Relaxed structures from a DFT study of the recoil ejection of Cl from the surface of initially bare cubic TaN(100), then modified (added Cl: 10.4 per nm²)

They can include metastable forms, forms that only their symmetry keeps from distorting, and reference structures, such as a clean host or a free molecule. Many lattices were held, and may come from another functional. Learned potentials proposed many of the starting structures, and made any amorphous part.

A slab (8 Cl, 32 N and 32 Ta atoms, net moment 3.6 μB), relaxed in r2SCAN with the first 32 atoms held:
72
Lattice="8.7743 0 0 0 8.7743 0 0 0 24.2" pbc="T T F"
N 0 0 2
Ta 2.194 0 2
N 4.387 0 2
Ta 6.581 0 2
Ta 0 2.194 2
N 2.194 2.194 2
Ta 4.387 2.194 2
N 6.581 2.194 2
N 0 4.387 2
Ta 2.194 4.387 2
N 4.387 4.387 2
Ta 6.581 4.387 2
Ta 0 6.581 2
N 2.194 6.581 2
Ta 4.387 6.581 2
N 6.581 6.581 2
Ta 0 0 4.194
N 2.194 0 4.194
Ta 4.387 0 4.194
N 6.581 0 4.194
N 0 2.194 4.194
Ta 2.194 2.194 4.194
N 4.387 2.194 4.194
Ta 6.581 2.194 4.194
Ta 0 4.387 4.194
N 2.194 4.387 4.194
Ta 4.387 4.387 4.194
N 6.581 4.387 4.194
N 0 6.581 4.194
Ta 2.194 6.581 4.194
N 4.387 6.581 4.194
Ta 6.581 6.581 4.194
N 0.169 4.555 6.348
N 0.014 0.056 6.442
N 4.435 0.196 6.435
N 2.037 2.106 6.412
Ta 8.646 2.377 6.437
Ta 2.34 4.28 6.428
N 4.523 4.556 6.45
N 2.157 6.538 6.446
N 6.595 6.537 6.41
Ta 4.43 6.737 6.421
Ta 2.318 8.746 6.44
N 6.475 2.149 6.505
Ta 4.256 2.367 6.462
Ta 6.726 4.37 6.459
Ta 6.534 8.679 6.466
Ta 8.718 6.647 6.74
Ta 8.64 4.29 8.505
N 4.275 6.597 8.523
N 2.221 0.03 8.602
N 6.591 0.101 8.554
N 8.743 2.166 8.555
Ta 2.351 2.265 8.615
N 6.548 4.315 8.568
N 2.176 4.45 8.574
Ta 2.048 6.626 8.634
Ta 4.456 8.62 8.644
Ta 8.759 8.761 8.638
N 4.427 2.22 8.665
Ta 4.494 4.531 8.662
Ta 6.463 2.195 8.791
N 8.528 6.52 8.768
Ta 8.607 6.702 10.729
Cl 2.37 2.284 10.953
Cl 8.69 4.306 11.015
Cl 4.555 4.71 10.966
Cl 4.521 8.523 10.959
Cl 0.044 0.251 11.107
Cl 6.459 2.199 11.072
Cl 2.132 6.593 11.15
Cl 6.941 6.68 12.32
